First-principles data

monoclinic Mg2Ni2Ga in C2/c
functional: r2SCAN meta-GGA
second-order elastic constant C46: -1.6 GPa

tetragonal Ta3Nb4 in I4/mmm
functional: r2SCAN meta-GGA
remark: metallic, and in good metals electrons carry most of the heat
bulk/shear modulus ratio: 4.20
v_l: 4.53 km/s
speed of sound (transverse waves): 1.93 km/s
average sound velocity: 2.18 km/s
T_D: 247 K
lower limit of lattice thermal conductivity: 0.68 W/(m K)

RaPtO3 in P63mc
functional: r2SCAN meta-GGA
effective hole mass parallel to the ab plane: 13 mₑ
c-axis hole effective mass: 1.3 mₑ

orthorhombic AgTeF5 in Pnma
functional: r²SCAN+rVV10
4d-projected electron count per Ag site in the occupied bands: 10
occupied Ag 4d band center relative to the valence band maximum: -0.35 eV
5s-projected electron count per Te site in the occupied bands: 1.6
occupied Te 5s band center relative to the valence band maximum: -8.41 eV
5p-projected electron count per Te site in the occupied bands: 1.5
occupied Te 5p band center relative to the valence band maximum: -5.44 eV